tetragonal LaYbSn intermetallic [I4/mmm] | r2SCAN meta-GGA | number of 5d electrons per lanthanum atom in filled states 2.0 | lanthanum 5d band centre (filled states only, Fermi level at zero) -1.51 eV | number of 4f electrons per lanthanum atom in filled states 0.1 | lanthanum 4f band centre (filled states only, Fermi level at zero) -1.14 eV | number of 5d electrons per ytterbium atom in filled states 1.6 | ytterbium 5d band centre (filled states only, Fermi level at zero) -2.18 eV
tetragonal LaCoSn₅ intermetallic [P4/mmm] | r2SCAN meta-GGA | elastic shear modulus 31.0 GPa | Young modulus 79.9 GPa | ν 0.29 | mass density 7.75 g/cm^3 | modulus of hydrostatic compression 63.1 GPa | A_U 0.40
tetragonal YTi₂Ga₄ intermetallic [I4/mmm] | r2SCAN meta-GGA | Y 4d partial density of states at the Fermi level per eV per Y atom 0.45 | Ti 3d partial density of states at the Fermi level per eV per Ti atom 1.06 | Ga 4s partial density of states at the Fermi level per eV per Ga atom 0.018 | Ga 4p partial density of states at the Fermi level per eV per Ga atom 0.19
tetragonal LaY(AsO₄)₂ [I-4] | r2SCAN meta-GGA | number of 4s electrons per arsenic atom in filled states 0.5 | band center ε_4s − E_VBM of occupied As states -8.06 eV | number of 4p electrons per arsenic atom in filled states 1.2 | band center ε_4p − E_VBM of occupied As states -4.58 eV | number of 2p electrons per oxygen atom in filled states 4.9 | band center ε_2p − E_VBM of occupied O states -2.14 eV